Simulation summary

## ordered Al0.5In1.5SbBi (Fmm2)
DFT-r2SCAN results
average distance between Al and its 4 nearest neighbours: 2.728 Å

## ordered Al0.5In1.5SiS (C2)
DFT-r2SCAN results
average distance between Al and its 4 nearest neighbours: 2.398 Å
average distance between In and its 4 nearest neighbours: 2.616 Å

## ordered In0.25Al0.75As0.5Sb0.5 (Pm)
DFT-r2SCAN results
average distance between Al and its 4 nearest neighbours: 2.577 Å

## AlB3As2P2 (Fmm2)
DFT-HSE06 results
average distance between Al and its 4 nearest neighbours: 2.315 Å

## MgAl2F8 (C2/m)
rVV10 results
average distance between Al and its 4 nearest neighbours: 1.699 Å

## ordered Al0.75Ga0.25P0.5Sb0.5 (C2)
DFT-HSE06 results
average distance between Al and its 4 nearest neighbours: 2.519 Å
average distance between Ga and its 4 nearest neighbours: 2.518 Å

## GaAlInB2N5 (Cm)
DFT-r2SCAN results
average distance between Al and its 4 nearest neighbours: 1.895 Å
average distance between In and its 4 nearest neighbours: 2.102 Å

## ordered SrZn2Al0.5In0.5Si (C2)
DFT-PBEsol results
average distance between Al and its 4 nearest neighbours: 2.558 Å
average distance between In and its 4 nearest neighbours: 2.684 Å